According to DFT (r2SCAN), Pd2PtGe (space group P4/mmm) has a unscreened plasma energy of free electrons of 2.31 eV, a least unscreened plasma energy over polarisations of 2.22 eV, a lowest plasmon of 15.09 eV, a sunlight absorbed by an opaque piece of 39 %, a daylight through a 10 nm film of 9 % and a width of hyperbolic range of 0.00 eV.
According to r²SCAN+rVV10, C$_7$H$_9$FO$_3$ (space group P2$_1$2$_1$2$_1$) has a mean electron effective mass of 12.00 m_e.
According to DFT (r2SCAN), La6IrSn2 (space group P-62m) has a states at the Fermi level per eV per atom of its element (La 5d) of 1.08, a states at the Fermi level per eV per atom of its element (La 4f) of 0.11, a states at the Fermi level per eV per atom of its element (Ir 5d) of 0.33, a states at the Fermi level per eV per atom of its element (Sn 5s) of 0.029 and a states at the Fermi level per eV per atom of its element (Sn 5p) of 0.29.
According to DFT (r2SCAN), Rh2FeAl (space group Fm-3m) has a mean Bader charge (Rh) of -1.35 e, a mean Bader charge (Fe) of 0.73 e and a mean Bader charge (Al) of 1.98 e.
At the DFT (r2SCAN) level, Ti2Pd2Sn (space group R-3m) shows an elastic constant (C11) of 237 GPa, an elastic constant (C12) of 116 GPa, an elastic constant (C13) of 91.6 GPa, an elastic constant (C33) of 244 GPa, an elastic constant (C44) of 41.5 GPa and an elastic constant (C14) of -43.4 GPa.
At the DFT (r2SCAN) level, Pd$_3$PtCu$_4$ (space group P4/mmm) shows an electrons per atom (filled shells, Pd 4d) of 9.5, a band centre from the Fermi level (filled shells, Pd 4d) of -2.53 eV, an electrons per atom (filled shells, Pt 5d) of 9.1, a band centre from the Fermi level (filled shells, Pt 5d) of -2.95 eV, an electrons per atom (filled shells, Cu 3d) of 9.7 and a band centre from the Fermi level (filled shells, Cu 3d) of -2.14 eV.
At the DFT (r2SCAN) level, Ba8Pt5 (space group Amm2) shows a mean Bader basin volume (Ba) of 30.9 Å³ and a mean Bader basin volume (Pt) of 41.7 Å³.
According to DFT (r2SCAN), In$_{11}$Sn (space group P6/mmm) has an interband ε2 (0.5 eV) of 181, an interband ε2 (0.75 eV) of 93, an interband ε2 (1 eV) of 65, an interband ε2 (1.25 eV) of 54, an interband ε2 (1.5 eV) of 31 and an interband ε2 (2 eV) of 14.
According to hybrid DFT (HSE06), Cu$_2$CmO$_4$ (space group I4$_1$/a) has a calculated least direct gap of 1.81 eV and a calculated band gap with spin-orbit coupling of 1.72 eV.
At the DFT (r2SCAN) level, Na$_2$B$_2$Se$_7$ (space group C2/c) shows a field gradient Vzz (Na) of -0.32 ×10²¹ V/m², a field gradient's asymmetry (Na) of 0.27, a quadrupole coupling size (Na) of 0.796 MHz, a highest NQR line (Na) of 0.403 MHz, a field gradient Vzz (B) of 0.168 ×10²¹ V/m² and a field gradient's asymmetry (B) of 0.37.
According to r²SCAN+U, CaVP2O7 (space group P-1) has a mean Bader charge (Ca) of 1.68 e, a mean Bader charge (V) of 1.59 e, a mean Bader charge (P) of 3.88 e and a mean Bader charge (O) of -1.58 e.
At the r²SCAN+rVV10 level, C10H12BrNO3S (space group P21) shows a formation energy of -0.2 eV/atom.
At the DFT (r2SCAN) level, Ca8Pt2Ga (space group C2/m) shows a resistivity times mean free path along worst axis of 33.6 ×10⁻¹⁶ Ω m².
According to DFT (r2SCAN), Sc4MgC2Te (space group P-6m2) has a volume of 19 Å³/atom.
According to DFT (r2SCAN), Mg$_2$Ag$_3$Sn$_2$ (space group Immm) has a width of hyperbolic range of 0.00 eV and a mean interband ε2 from 800 to 2500 nm of 34.
At the hybrid DFT (HSE06) level, MnCrF$_5$ (space group C2/c) shows a calculated least direct gap of 3.76 eV.
According to DFT (r2SCAN), IrPTe (space group Pca2$_1$) has an electron density of states mass of 0.65 m_e, an effective density of conduction states at 300 K of 1.3e+19 per cm³, a distance to the next conduction band of 0.67 eV, a hole mass of 0.54 m_e, a hole density of states mass of 1.3 m_e and an effective density of valence states at 300 K of 3.8e+19 per cm³.
According to r²SCAN+SOC, Na$_3$POSe$_3$ (space group Cmc2$_1$) has a valence spin splitting of 0.00 meV, a valence spin splitting coefficient α of 0.08 eV Å, a conduction spin splitting of 0.00 meV and a conduction spin splitting coefficient α of 0.07 eV Å.
According to r²SCAN+rVV10, K$_3$Bi$_2$PuSe$_6$ (space group C2/m) has an electrons per atom (filled shells, K 3p) of 6.0, a band centre from the valence band top (filled shells, K 3p) of -14.01 eV, an electrons per atom (filled shells, Bi 6s) of 2.0, a band centre from the valence band top (filled shells, Bi 6s) of -10.44 eV, an electrons per atom (filled shells, Bi 6p) of 2.2 and an electrons per atom (filled shells, Pu 6d) of 2.0.
At the DFT (r2SCAN) level, SrNi$_2$Al$_9$ (space group P6/mmm) shows a states at the Fermi level of 0.30 per eV per atom.
At the r²SCAN shifted to the HSE06 gap level, Si (space group C2/m) shows a refractive index at long wavelengths of 3.33, an electronic permittivity of 11.1, a refractive index at 589 nm of 3.87, a birefringence at long wavelengths of 0.322, a birefringence at 589 nm of 0.560 and an onset of direct absorption at 1 per μm of 2.00 eV. In the lab, Si (Fd-3m) shows a refractive index of 3.5 (typical value). In the lab, Si (phase not stated) shows an electronic permittivity of 12 (n-type, from image-force lowering at Au contacts; same value as infrared optical (3-15 um), Schottky barrier photoelectric threshold).
At the DFT (r2SCAN) level, Rh2AuBe3 (space group P4/mmm) shows a nearest neighbours (Rh–Be) of 2.31 Å and a nearest neighbours (Au–Be) of 2.61 Å.
According to r²SCAN+rVV10, InSb$_2$Te (space group C2/m) has an interband ε2 (0.5 eV) of 36, an interband ε2 (0.75 eV) of 38, an interband ε2 (1 eV) of 40, an interband ε2 (1.25 eV) of 58, an interband ε2 (1.5 eV) of 55 and an interband ε2 (2 eV) of 28.
At the DFT (r2SCAN) level, MgAu$_2$Zn (space group Fm$\bar{3}$m) shows a mean Bader charge (Mg) of 1.64 e, a mean Bader charge (Au) of -1.07 e and a mean Bader charge (Zn) of 0.50 e.